Calculated properties

The (111) face of Gd2IrHg [Fm-3m] was studied in r2SCAN+rVV10, where its surface energy σ equals 1.19 J/m2.
The (10-13) face of Mg2Mn3O8 [P63mc] was studied in r2SCAN+U (remark: may be polar), where its surface energy σ equals 1.45 J/m2.
Within DFT (r2SCAN), the (110) face of GdAsO3 [P21/c] is found to have a surface energy σ of 0.50 J/m2.
The (100) face of CuSbSe [Pbcn] was studied in DFT (r2SCAN), where its surface energy σ equals 0.33 J/m2.
The (211) surface of MnCo8 [I4/mmm] was studied in DFT (r2SCAN), where its surface energy σ equals 2.58 J/m2.
The (221) face of LaMg3H8 [Pm-3m] was studied in DFT (r2SCAN) (remark: perhaps lowered by a distortion), where its surface energy σ equals 0.36 J/m2.
The (02-21) face of Th2TiAl3 [R-3m] was studied in DFT (r2SCAN), where its surface energy σ equals 1.46 J/m2.
Within DFT (r2SCAN), the (011) face of TiV2C2 [Immm] is found to have a surface energy σ of 2.75 J/m2.
The (10-1) face of YSb3Se6 [P21/m] was studied in r2SCAN+rVV10 (remark: perhaps lowered by a distortion), where its surface energy σ equals 0.27 J/m2.
Within r2SCAN+U, the (3-2-12) face of In3CrF6 [R-3] is found to have a surface energy σ of 0.20 J/m2.
Within DFT (r2SCAN), the (111) face of Pt4Si [P4/nmm] is found to have a surface energy σ of 1.74 J/m2.
Within r2SCAN+U, the (110) face of CaMn2F6 [P42/mnm] is found to have a surface energy σ of 0.56 J/m2.
The (21-34) surface of RbInBr2 [R-3m] was studied in r2SCAN+rVV10, where its surface energy σ equals 0.18 J/m2.
The (0001) surface of BaBi2O6 [P-31m] was studied in r2SCAN+rVV10, where its surface energy σ equals 0.80 J/m2.
Within DFT (r2SCAN), the (130) surface of Hf3Se4 [Cmmm] (remark: perhaps lowered by a distortion) is found to have a surface energy σ of 0.44 J/m2.
Within DFT (r2SCAN), the (201) surface of ZrNi4As2 [P42/mnm] is found to have a surface energy σ of 1.63 J/m2.
The (201) surface of NaP4N7 [C2/c] was studied in DFT (r2SCAN) (remark: perhaps lowered by a distortion), where its surface energy σ equals 1.60 J/m2.
The (111) surface of Cs2LiTlF6 [Fm-3m] was studied in DFT (r2SCAN), where its surface energy σ equals 0.24 J/m2.
The (111) surface of Ti3Zn2O [P4132] was studied in DFT (r2SCAN), where its surface energy σ equals 1.98 J/m2.
Within DFT (r2SCAN), the (10-1) face of black zinc diphosphide is found to have a surface energy σ of 0.77 J/m2.
The (20-21) face of Pt2Si3 [P63/mmc] was studied in DFT (r2SCAN), where its surface energy σ equals 1.22 J/m2.
The (21-31) face of Ag6VF12 [R-3] was studied in DFT (r2SCAN), where its surface energy σ equals 0.29 J/m2.
The (11-1) face of Ba3MoO6 [P21/c] was studied in DFT (r2SCAN), where its surface energy σ equals 0.62 J/m2.
Within DFT (r2SCAN), the (110) face of Ta4NiGa [P4/mcc] (non-spin-polarized) is found to have a surface energy σ of 3.04 J/m2.
The (001) face of Co9Ge4B2 [I-42m] was studied in DFT (r2SCAN), where its surface energy σ equals 1.66 J/m2.
Within DFT (r2SCAN), the (001) face of Cs2Ni3S4 [Fmmm] (non-spin-polarized) is found to have a surface energy σ of 0.06 J/m2.
The (01-2) face of ordered TeBrCl [P1] was studied in r2SCAN+rVV10, where its surface energy σ equals 0.16 J/m2.
The (2-1-16) face of MnTi3Se6 [R-3] was studied in DFT (r2SCAN), where its surface energy σ equals 0.40 J/m2.
Within DFT (r2SCAN), the (110) face of Co7NiSi16 [Fm-3m] (non-spin-polarized) is found to have a surface energy σ of 1.92 J/m2.
The (3-2-12) surface of V8Ga [R-3] was studied in DFT (r2SCAN), where its surface energy σ equals 2.55 J/m2.
The (10-13) surface of MnCo3Ge2 [P-3m1] was studied in DFT (r2SCAN), where its surface energy σ equals 1.62 J/m2.
The (100) face of EuSnI4 [P21] was studied in DFT (r2SCAN), where its surface energy σ equals 0.12 J/m2.